Computed values

Crystal & Space group & Case & Theory & E$_{vac}$ − E$_{CBM}$ [eV] \\
\hline
PbSnTe$_2$ & No. 166 & (11$\bar{2}$0) slab, 4.5 Å film & HSE06 & 3.53 \\